{"compound": "(010)-oriented PtPdGeSi surface", "space_group": "P2_1/m, No. 11", "system": "thickness t = 5.4 Å", "method": "DFT (LDA)", "remark": "doubtful: it includes the strain energy of another functional's geometry", "E_surf [J m⁻²]": 1.72}
{"compound": "copper (Cu)", "system": "(110) facet, thickness t = 8.8 Å", "method": "EAM (force field)", "E_surf [J m⁻²]": 1.48, "observed": "Cu (Fm-3m): mean surface energy 1.72 J/m² (at melting point)"}
{"compound": "(11-20)-oriented Al2NP surface", "space_group": "R-3m, No. 166", "system": "thickness t = 4.7 Å", "method": "DFT (PBEsol)", "E_surf [J m⁻²]": 1.21}
{"compound": "TaMoN2", "space_group": "P-3m1", "system": "(10-10) surface, 5.0 Å film", "method": "DFT (PBEsol)", "E_surf [J m⁻²]": 2.18}
{"compound": "(110)-oriented Ba2InBi surface", "space_group": "Amm2, No. 38", "system": "thickness t = 5.4 Å", "method": "DFT (PBE)", "E_surf [J m⁻²]": 0.37}
{"compound": "(100)-oriented ordered Hf0.5Ti0.5O2 surface", "space_group": "P2_1, No. 4", "system": "thickness t = 4.9 Å", "method": "PBE+U", "remark": "doubtful: it includes the strain energy of another functional's geometry", "E_surf [J m⁻²]": 1.23}
{"compound": "(010)-oriented KY2AgO4 surface", "space_group": "C2/m, No. 12", "system": "thickness t = 5.1 Å", "method": "DFT (PBEsol)", "E_surf [J m⁻²]": 1.31}
{"compound": "(11-20)-oriented ordered Ga0.6Al0.4P0.4As0.6 surface", "space_group": "R3m, No. 160", "system": "thickness t = 8.0 Å", "method": "DFT (PBE)", "E_surf [J m⁻²]": 0.66}
{"compound": "(110)-oriented SrMgScCd surface", "space_group": "P4mm, No. 99", "system": "thickness t = 7.8 Å", "method": "DFT (LDA)", "E_surf [J m⁻²]": 0.82}
{"compound": "PtSn4", "space_group": "Ccce", "system": "(110) surface, 5.6 Å film", "method": "DFT (PBEsol)", "E_surf [J m⁻²]": 0.66}
{"compound": "(11-20)-oriented ordered Ga0.5Al0.5Sb surface", "space_group": "R3m, No. 160", "system": "thickness t = 8.8 Å", "method": "PET-OMat-S+D3(BJ) (machine-learned potential)", "E_surf [J m⁻²]": 0.71}
{"compound": "IrCu", "space_group": "P4/mmm", "system": "(110) surface, 7.5 Å film", "method": "MACE-MPA-0 (machine-learned potential)", "E_surf [J m⁻²]": 1.88}
{"compound": "(11-20)-oriented K2NaCl3 surface", "space_group": "P-3m1, No. 164", "system": "thickness t = 8.6 Å", "method": "PET-MAD-S 1.6+D3(BJ) (machine-learned potential)", "E_surf [J m⁻²]": 0.38}
{"compound": "(001)-oriented orthorhombic chromium monoboride surface", "system": "thickness t = 4.3 Å", "method": "DFT (LDA)", "remark": "doubtful: it includes the strain energy of another functional's geometry", "E_surf [J m⁻²]": 4.54}
{"compound": "TiW4", "space_group": "C2/m", "system": "(100) surface, 6.4 Å film", "method": "EAM (force field)", "E_surf [J m⁻²]": 3.18}
{"compound": "(10-10)-oriented TiCrS2 surface", "space_group": "P-3m1, No. 164", "system": "thickness t = 8.8 Å", "method": "DFT (PBE)", "E_surf [J m⁻²]": 0.64}
{"compound": "VPt3", "space_group": "Pm-3m", "system": "(111) surface, 13.6 Å film", "method": "DFT (r2SCAN)", "E_surf [J m⁻²]": 1.92}
{"compound": "(111)-oriented vacancy-ordered double perovskite rubidium hexachloropalladate surface", "system": "thickness t = 5.7 Å", "method": "PET-OMAD-S (machine-learned potential)", "E_surf [J m⁻²]": 0.07}
{"compound": "(110)-oriented ordered Mg0.5Cd0.5Te surface", "space_group": "I-42d, No. 122", "system": "thickness t = 9.1 Å", "method": "PET-OMAD-S+D3(BJ) (machine-learned potential)", "E_surf [J m⁻²]": 0.50}
{"compound": "(11-20)-oriented La3ScGe3 surface", "space_group": "P-6m2, No. 187", "system": "thickness t = 7.0 Å", "method": "DFT (r2SCAN)", "E_surf [J m⁻²]": 1.11}
{"compound": "(110)-oriented vacancy-ordered double perovskite cesium hexabromoplatinate surface", "space_group": "Fm-3m, No. 225", "system": "thickness t = 11.3 Å", "method": "PET-OMat-S (machine-learned potential)", "E_surf [J m⁻²]": 0.06}
{"compound": "CoPd", "space_group": "C2/m", "system": "(001) surface, 17.5 Å film", "method": "BLYP", "remark": "doubtful: it includes the strain energy of another functional's geometry", "E_surf [J m⁻²]": 1.17}
{"compound": "(110)-oriented chalcopyrite lithium gallium telluride surface", "system": "thickness t = 9.1 Å", "method": "DFT (PBE)", "E_surf [J m⁻²]": 0.28}
{"compound": "(110)-oriented MgIr2Si surface", "space_group": "Fm-3m, No. 225", "system": "thickness t = 6.3 Å", "method": "SevenNet-l3i5 (machine-learned potential)", "E_surf [J m⁻²]": 1.15}